{"compound": "MnCoGa", "space_group": "I4mm, tetragonal", "method": "DFT-LDA", "net magnetic moment μ [μB/atom]": 1.23}
{"compound": "Cr2FeAl", "space_group": "Pmmm, orthorhombic", "system": "+1.2% biaxial strain in the (001) plane", "method": "optB88-vdW+SOC", "remark": "doubtful", "net magnetic moment μ [μB/atom]": 0.24}
{"compound": "Mn4Zn3GaPb4", "space_group": "Amm2, orthorhombic", "method": "DFT (PBEsol)", "remark": "not the ground state", "net magnetic moment μ [μB/atom]": 0.75}
{"compound": "CoSnF6", "space_group": "R-3, rhombohedral", "method": "DD-r²SCANH", "net magnetic moment μ [μB/atom]": 0.38}
{"compound": "Ag2MnPbSe4", "space_group": "I-42m", "method": "WC", "remark": "doubtful: it relaxed to a cell whose proportions differ from the given one's by over 8%", "net magnetic moment μ [μB/atom]": 0.39}
{"compound": "Cs2KCuF6", "space_group": "Fm-3m, cubic", "system": "-2.4% biaxial strain in the (111) plane", "method": "PBEsol+U+SOC", "net magnetic moment μ [μB/atom]": 0.20}
{"compound": "NbNiSi2", "space_group": "P4/nmm, tetragonal", "method": "LDA (VWN)", "net magnetic moment μ [μB/atom]": 0.00}
{"compound": "MnRuPtAl", "space_group": "F-43m, cubic", "method": "mBEEF", "net magnetic moment μ [μB/atom]": 1.02}